Relaxed structures from a DFT study of interstitial O near the interface of SiO2 on Si(111)

They can include metastable forms and reference structures, such as a clean host or a free molecule. Learned potentials proposed many of the starting structures, and made any amorphous part.

A periodic cell (H12O171Si364, charge -1, net moment 1 μB), relaxed in HSE06:
547
Lattice="11.5491 13.3358 0 -11.5491 13.3358 0 -0.2515 0.7446 30.4363" pbc="T T T"
Si -2.005 3.617 0.566
Si -2.007 16.953 0.572
Si -0.109 0.28 0.707
Si 1.958 3.453 0.747
Si 0.024 6.899 0.737
Si 3.761 6.929 0.744
Si -5.947 10.334 0.683
Si -1.968 10.26 0.673
Si 1.85 10.277 0.734
Si 5.606 10.336 0.703
Si -3.947 13.54 0.655
Si 7.604 13.538 0.664
Si -0.109 13.616 0.705
Si 0.031 20.238 0.736
Si 3.755 20.272 0.743
Si -1.966 23.594 0.681
Si 1.849 23.615 0.736
Si -7.772 13.728 0.794
Si 3.775 13.727 0.803
Si 1.954 16.788 0.761
Si -5.872 16.936 0.836
Si 5.675 16.934 0.838
Si -3.93 6.855 0.855
Si -3.928 20.193 0.867
Si -0.087 2.506 1.447
Si -3.962 9.17 1.353
Si 7.59 9.171 1.366
Si -3.901 15.798 1.409
Si 7.649 15.798 1.406
Si 1.897 5.72 1.485
Si -1.938 5.8 1.488
Si -0.06 9.137 1.49
Si -7.796 9.156 1.526
Si 3.753 9.152 1.525
Si -9.699 12.522 1.452
Si -5.879 12.521 1.508
Si -2.011 12.473 1.475
Si 1.849 12.52 1.452
Si 5.671 12.524 1.521
Si 9.54 12.472 1.482
Si -0.09 15.84 1.454
Si -1.934 19.139 1.49
Si 1.898 19.058 1.491
Si -0.058 22.474 1.497
Si -5.883 19.153 1.594
Si 5.663 19.155 1.585
Si -7.727 15.839 1.761
Si 3.822 15.839 1.769
Si -0.077 2.492 3.823
Si -1.964 5.796 3.84
Si 1.871 5.773 3.848
Si -0.075 9.14 3.838
Si -3.937 9.158 3.754
Si 7.617 9.159 3.764
Si -9.703 12.498 3.822
Si -2.006 12.479 3.83
Si 1.846 12.497 3.821
Si 9.546 12.479 3.836
Si -3.904 15.805 3.794
Si -0.079 15.828 3.828
Si 7.646 15.803 3.792
Si -1.962 19.137 3.844
Si -0.074 22.476 3.846
Si 3.773 9.15 3.869
Si -7.776 9.153 3.869
Si -5.862 12.495 3.861
Si 5.688 12.496 3.871
Si 1.872 19.111 3.853
Si -5.864 19.156 3.921
Si 5.685 19.159 3.914
Si -7.759 15.823 4.049
Si 3.792 15.824 4.055
Si -3.908 4.694 4.598
Si -2.016 8.037 4.585
Si 1.849 8.014 4.61
Si -5.838 8.059 4.636
Si 5.713 8.059 4.637
Si -7.788 11.382 4.64
Si -3.931 11.362 4.604
Si -0.075 11.371 4.606
Si 3.76 11.38 4.639
Si 7.621 11.364 4.612
Si -1.994 14.702 4.617
Si 9.558 14.704 4.617
Si -3.906 18.032 4.603
Si -2.013 21.376 4.6
Si 1.851 21.352 4.616
Si -0.072 24.708 4.614
Si -0.057 4.693 4.65
Si 3.777 4.72 4.729
Si -9.723 14.699 4.666
Si -5.806 14.7 4.675
Si 1.826 14.699 4.666
Si 5.744 14.701 4.68
Si -0.058 18.031 4.653
Si 3.781 18.059 4.728
Si -3.909 4.701 6.956
Si -0.061 4.699 6.998
Si -2.01 8.032 6.953
Si 1.851 8.026 6.963
Si -5.841 8.054 6.992
Si 5.712 8.053 6.991
Si -7.782 11.377 6.998
Si -3.924 11.361 6.966
Si -0.08 11.37 6.961
Si 3.767 11.376 6.997
Si 7.63 11.361 6.972
Si -9.716 14.695 7.019
Si -5.823 14.697 7.016
Si -1.998 14.704 6.976
Si 1.833 14.697 7.018
Si 5.727 14.696 7.021
Si 9.553 14.704 6.977
Si -3.909 18.042 6.961
Si -0.064 18.039 6.999
Si -2.005 21.374 6.971
Si 1.852 21.363 6.969
Si -0.077 24.707 6.971
Si 3.779 4.714 7.053
Si 3.783 18.053 7.05
Si -1.997 10.25 7.746
Si 1.835 10.248 7.747
Si -0.091 0.245 7.791
Si -1.994 3.594 7.756
Si 1.852 3.586 7.796
Si -3.925 6.92 7.761
Si -0.076 6.931 7.75
Si 3.782 6.944 7.775
Si -5.848 10.273 7.78
Si 5.702 10.272 7.775
Si -7.77 13.6 7.788
Si -3.907 13.575 7.773
Si -0.091 13.579 7.784
Si 3.778 13.598 7.788
Si 7.644 13.576 7.776
Si -5.824 16.931 7.761
Si -1.996 16.93 7.755
Si 1.855 16.929 7.784
Si 5.727 16.93 7.763
Si -3.922 20.262 7.773
Si -0.072 20.268 7.763
Si 3.781 20.28 7.784
Si -1.994 23.595 7.769
Si 1.838 23.585 7.755
Si -1.993 3.601 10.105
Si 1.859 3.589 10.141
Si -3.931 6.921 10.123
Si -0.068 6.934 10.107
Si 3.782 6.933 10.119
Si -1.997 10.248 10.104
Si 1.826 10.241 10.099
Si -5.849 10.271 10.138
Si 5.705 10.27 10.13
Si -3.917 13.577 10.121
Si -0.096 13.579 10.136
Si 7.634 13.577 10.125
Si 11.454 13.58 10.147
Si -5.816 16.931 10.102
Si -1.996 16.938 10.102
Si 1.86 16.937 10.124
Si 5.733 16.929 10.104
Si -3.922 20.265 10.138
Si -0.062 20.269 10.122
Si 3.773 20.267 10.13
Si -1.992 23.599 10.134
Si 1.829 23.578 10.108
Si -7.77 13.602 10.152
Si 3.776 13.599 10.152
Si -0.082 2.481 10.889
Si -1.988 5.829 10.885
Si 1.858 5.82 10.897
Si -3.916 9.148 10.896
Si -0.091 9.137 10.937
Si -7.786 9.156 10.887
Si 3.764 9.158 10.872
Si -9.707 12.46 10.886
Si -5.841 12.49 10.939
Si -2.018 12.453 10.925
Si 1.837 12.456 10.88
Si 5.708 12.485 10.932
Si -7.737 15.847 10.902
Si -3.903 15.803 10.886
Si -0.074 15.824 10.864
Si 3.804 15.85 10.886
Si 7.651 15.802 10.884
Si -5.855 19.142 10.908
Si 5.689 19.138 10.908
Si -1.982 19.162 10.893
Si 1.858 19.152 10.93
Si -3.914 22.497 10.915
Si 9.531 12.476 10.961
Si -0.085 22.475 10.95
Si -0.073 2.486 13.23
Si -1.975 5.84 13.233
Si 3.758 9.157 13.209
Si -9.716 12.446 13.231
Si 1.827 12.442 13.225
Si -3.879 15.808 13.23
Si -0.064 15.838 13.193
Si 7.664 15.8 13.23
Si 3.816 15.879 13.23
Si -1.957 19.16 13.24
Si 3.746 22.486 13.227
Si 1.867 5.821 13.252
Si -0.105 9.13 13.315
Si -3.916 9.154 13.252
Si -5.845 12.503 13.305
Si -2.044 12.452 13.282
Si 5.704 12.49 13.295
Si 9.506 12.487 13.333
Si -7.709 15.872 13.252
Si -5.857 19.129 13.264
Si 1.847 19.139 13.296
Si 5.674 19.125 13.266
Si -3.907 22.5 13.274
Si -0.102 22.465 13.327
Si -9.648 14.709 13.843
Si 1.887 14.706 13.824
Si -5.861 8.041 13.93
Si 5.692 8.046 13.928
Si -3.879 18.041 13.947
Si 7.657 18.035 13.928
Si -0.06 4.708 14.011
Si 1.863 8.037 14.039
Si -7.777 11.361 14.023
Si 3.766 11.36 14.018
Si -1.948 14.69 13.991
Si 5.719 14.743 14.015
Si -2.042 8.022 14.141
Si -3.965 11.343 14.14
Si -0.121 11.364 14.063
Si -5.8 14.748 14.073
Si 9.577 14.726 14.107
Si -0.071 18.024 14.091
Si -2.036 21.344 14.134
Si 1.855 21.361 14.074
Si -0.115 24.708 14.065
Si 7.59 11.355 14.173
Si -7.793 18.076 14.155
Si 3.755 18.063 14.185
Si -9.588 14.683 16.127
Si 1.953 14.701 16.105
Si -5.888 8.016 16.242
Si 5.684 8.056 16.239
Si 7.668 18.001 16.241
Si -1.796 14.728 16.31
Si -3.861 18.013 16.256
Si -0.042 4.715 16.357
Si 1.866 8.054 16.391
Si -7.812 11.358 16.367
Si -0.187 11.351 16.425
Si 3.729 11.357 16.363
Si -5.814 14.835 16.427
Si 5.729 14.758 16.357
Si -0.207 17.974 16.448
Si 1.836 21.365 16.434
Si -0.176 24.709 16.422
Si -2.081 7.958 16.546
Si -4.037 11.217 16.511
Si 9.615 14.752 16.496
Si -2.069 21.289 16.528
Si 7.543 11.338 16.588
Si -7.848 18.13 16.581
Si 3.72 18.057 16.628
Si -11.464 13.635 17.048
Si -7.704 13.597 17.046
Si 0.119 13.6 17.011
Si 3.813 13.6 17.011
Si 1.796 3.464 17.13
Si -4.116 6.798 17.146
Si 1.757 10.281 17.084
Si 1.731 16.806 17.135
Si 5.77 16.991 17.146
Si -5.833 17.101 17.108
Si -4.104 20.153 17.136
Si 1.767 23.621 17.09
Si -1.953 3.69 17.223
Si -0.041 6.929 17.164
Si -6.013 10.129 17.247
Si 7.623 13.646 17.152
Si -0.071 20.215 17.196
Si 3.836 7.086 17.278
Si -2.096 10.189 17.319
Si 5.552 10.165 17.252
Si 3.821 20.376 17.298
Si -2.064 23.511 17.291
Si -3.757 14.473 17.505
Si -2.183 16.827 17.479
O -3.323 15.831 18.333
H -7.809 13.608 18.523
H 3.754 13.637 18.49
O -11.011 13.814 18.634
O 0.531 13.793 18.605
O 1.516 3.015 18.713
O -4.659 6.477 18.696
O 1.664 10.31 18.718
O -4.036 13.345 18.661
O 1.534 16.316 18.72
O -5.604 17.384 18.723
O -4.641 19.897 18.699
O 1.675 23.696 18.723
O 7.442 13.854 18.778
O 6.127 17.224 18.752
O -1.827 3.929 18.861
O 4.137 7.459 18.883
O -6.278 9.83 18.868
O 5.261 9.855 18.869
O -1.589 17.516 18.896
O 4.129 20.777 18.898
O -2.015 23.327 18.941
O -2.124 10.054 18.972
Si 0.18 6.836 19.496
Si -10.361 14.993 19.533
Si 1.181 14.958 19.52
Si 0.132 20.21 19.543
Si 6.549 18.519 19.637
Si -5.019 18.593 19.62
Si -6.998 8.72 19.837
Si 4.562 8.73 19.834
H 1.221 5.858 19.883
H 1.169 19.221 19.919
O -1.28 6.283 20.039
O 0.619 8.301 20.099
Si 1.644 9.57 20.143
O 7.976 11.693 20.135
O 0.622 21.679 20.096
Si 1.642 22.939 20.139
Si -2.032 4.841 20.195
Si -3.517 13.198 20.169
Si 8.03 13.299 20.156
O -1.306 19.75 20.213
O -2.009 13.726 20.318
O 9.542 13.806 20.347
O 2.514 14.406 20.256
O -9.025 14.457 20.264
Si -2.018 18.272 20.253
O -3.624 4.934 20.442
O -3.632 18.278 20.384
Si -2.634 23.738 20.372
O 3.169 9.193 20.51
Si -2.65 10.336 20.473
O -3.601 11.631 20.496
O 3.167 22.554 20.505
O 0.121 1.93 20.708
O 0.106 15.218 20.695
O 5.308 18.704 20.676
O -6.229 18.803 20.694
O -6.009 8.466 21.119
O 5.561 8.497 21.116
O -3.529 9.145 21.114
O -3.535 22.593 21.056
O 1.18 10.663 21.229
O -4.398 14.015 21.21
O 1.157 24.024 21.224
O -1.403 10.574 21.445
O 7.194 13.86 21.382
Si -0.929 14.204 21.406
Si 10.645 14.246 21.428
O -1.463 24.07 21.411
O -1.441 4.168 21.52
O 4.745 14.72 21.536
O -6.818 14.785 21.556
O -1.491 17.555 21.591
Si -8.409 14.837 21.698
Si 3.146 14.79 21.679
O -0.185 12.871 21.934
O -0.142 26.258 21.936
Si 6.738 9.15 22.042
Si -0.08 11.264 22.02
Si -0.093 24.646 22.009
Si -4.84 9.107 22.064
O -8.869 16.329 22.129
O 2.698 16.289 22.109
Si -5.503 14.273 22.316
Si 5.179 18.83 22.282
Si -6.339 18.874 22.298
Si 6.014 14.217 22.379
O 1.432 6.888 22.598
O -5.254 10.562 22.626
O 6.315 10.598 22.626
O -1.567 15.101 22.604
O 10.028 15.125 22.647
O 1.406 20.226 22.579
O -4.919 6.055 22.695
O -4.873 19.403 22.701
O 3.979 6.479 22.807
O 2.636 13.774 22.841
O 3.939 19.77 22.766
Si -1.133 3.358 22.864
O -8.917 13.811 22.852
Si -1.155 16.66 22.867
H 0.6 20.593 22.942
H 0.645 7.29 22.962
O 5.092 17.427 23.082
O -6.437 17.457 23.072
O -5.863 12.971 23.165
O 0.395 16.72 23.216
O 0.402 3.487 23.25
O 5.589 12.958 23.262
O 6.562 15.329 23.397
O -4.947 15.358 23.36
O -4.397 21.721 23.432
Si 1.965 3.428 23.518
O -4.476 8.363 23.477
Si 1.957 16.718 23.488
O 0.025 24.191 23.542
Si 2.575 6.379 23.625
O 0.058 10.844 23.56
Si 2.54 19.688 23.599
Si -5.482 11.58 23.846
Si 6.048 11.562 23.884
Si -4.543 6.854 24.03
O 2.386 18.151 24.026
Si -4.48 20.219 24.017
O -1.888 3.996 24.124
O 2.44 4.842 24.064
Si -5.561 16.617 24.134
Si 5.964 16.602 24.157
O -1.859 17.27 24.177
Si -9.297 14.08 24.409
Si 2.268 14.051 24.399
O 2.34 15.642 24.634
O -3.09 19.638 24.641
O -3.144 6.303 24.654
O -10.809 13.624 24.683
O 0.756 13.604 24.684
O -9.233 15.67 24.654
O -6.724 11.142 24.771
O 4.83 11.068 24.814
O -4.206 11.763 24.843
O -4.338 17.399 24.812
O 7.199 17.376 24.82
O 7.337 11.76 24.862
H -1.686 13.1 24.889
H 9.853 13.097 24.892
O 2.311 24.243 24.946
O 2.385 7.163 25.038
Si 0.736 10.588 24.983
O 2.316 10.878 24.991
O 2.37 20.468 25.019
Si 0.734 23.931 24.954
Si -2.926 4.737 25.076
Si -2.903 18.069 25.079
O 5.78 19.92 25.074
O -5.71 19.983 25.065
O 0.587 9.028 25.32
O 3.312 13.263 25.347
O 0.603 22.369 25.289
O -8.256 13.293 25.358
O -6.528 16.182 25.354
O 5.001 16.193 25.385
Si -7.999 11.71 25.572
Si 3.559 11.684 25.596
Si -0.434 13.066 25.639
Si -0.441 26.402 25.638
O 0.018 24.889 26.038
Si 1.473 7.942 26.115
O 0.013 11.555 26.055
Si 1.471 21.272 26.09
Si -4.012 11.975 26.438
Si 7.543 11.977 26.455
O -2.468 4.625 26.622
O -2.473 17.972 26.636
Si -5.806 19.612 26.64
Si 5.723 19.593 26.661
O -4.037 13.536 26.845
O -2.614 11.296 26.898
O 8.943 11.3 26.906
O 7.52 13.54 26.852
Si -6.465 16.587 26.916
Si 5.083 16.584 26.948
O 0.343 7.131 26.97
O -0.584 13.969 26.958
O 10.959 13.958 26.964
O -5.776 18.048 27.023
O 0.338 20.477 26.957
O 5.794 18.036 27.067
O -4.523 7.027 27.175
O 2.463 8.591 27.221
O -5.184 11.246 27.244
O -7.776 11.472 27.161
O 3.781 11.483 27.189
O -4.496 20.34 27.192
O 2.466 21.92 27.192
O 4.376 6.823 27.266
O 6.374 11.253 27.27
O 4.357 20.13 27.296
O -7.916 16.639 27.596
O 3.633 16.654 27.624
O -5.623 15.473 27.712
O 5.914 15.454 27.731
O -0.619 3.141 27.813
O -0.925 9.371 27.801
O -3.054 15.729 27.83
O 8.481 15.738 27.838
O -0.614 16.485 27.818
O -0.916 22.712 27.801
Si -2.131 3.698 27.905
O -9.984 15.106 27.937
O 1.568 15.11 27.94
Si -2.129 17.034 27.909
Si 3.767 8.091 28.034
O -6.672 9.237 28.011
O 4.882 9.247 28.038
Si -6.533 10.841 27.988
Si 5.025 10.849 28.013
Si -4.249 14.682 27.962
Si 7.298 14.678 27.975
Si 3.755 21.423 28.028
Si -0.031 1.652 28.056
O -2.084 7.05 28.085
Si -0.647 7.785 28.078
Si -2.244 10.272 28.09
Si -0.029 14.994 28.055
O -2.068 20.387 28.114
Si -0.634 21.128 28.083
Si -2.238 23.607 28.095
O -3.482 9.236 28.25
O -3.474 22.568 28.248
Si -3.579 7.627 28.298
Si -3.566 20.96 28.313
Si -8.858 15.965 28.706
Si 2.687 15.967 28.722
O -2.321 4.426 29.343
O -2.327 17.755 29.349
O -0.455 1.075 29.501
O -0.003 7.61 29.541
O 3.405 7.678 29.539
O -2.085 11.097 29.464
O -6.473 11.347 29.511
O 5.087 11.36 29.533
O -4.256 14.07 29.454
O 7.302 14.061 29.463
O -0.454 14.413 29.5
O 0.022 20.958 29.541
O 3.383 21.041 29.539
O -2.082 24.429 29.472
O 1.996 3.811 29.591
O -8.038 14.909 29.631
O 3.507 14.908 29.642
O 1.985 17.144 29.605
O -4.256 7.225 29.69
H 1.617 10.987 29.679
O -4.255 20.57 29.701
H 1.612 24.322 29.681
H -6.281 17.698 29.792
H 5.263 17.692 29.794
